Calculated properties

Q: What does PBEsol give for orthorhombic Ru-Rh-Co compound RuRhCo (space group Pmm2, orthorhombic)?
A: The formation energy is 0.1 eV per atom.

Q: What does r2SCAN give for tetragonal lanthanum rhodium aluminum germanide (La2RhAl4Ge2) (space group I4/mmm, tetragonal)?
A: The formation energy is -0.8 eV per atom.

Task: estimate the PET-MAD-S 1.6 (machine-learned potential) result for trigonal BaGe2Te3 (space group P-3m1, trigonal).
Answer: formation energy -0.6 eV per atom

Task: estimate the LDA result for tetragonal magnesium silver fluoride (MgAg2F8) (space group I422, tetragonal).
Answer: formation energy -2.0 eV per atom

Q: What does r2SCAN give for Y2NiIn (space group P21/m)?
A: The formation energy is -0.5 eV per atom.

Task: estimate the revTPSS result for orthorhombic Fe-Mn compound FeMn (space group Pmma, orthorhombic) (remark: doubtful: it includes the strain energy of another functional's geometry).
Answer: formation energy 0.0 eV per atom

Task: estimate the HSE06 result for monoclinic Y2Ag2ZrTiS8 (space group C2/m, monoclinic).
Answer: formation energy -1.5 eV per atom

Q: What does r²SCAN+SOC give for tetragonal vanadium tantalum carbide (V4TaC5) (space group I4/m, tetragonal)?
A: The formation energy is -0.6 eV per atom.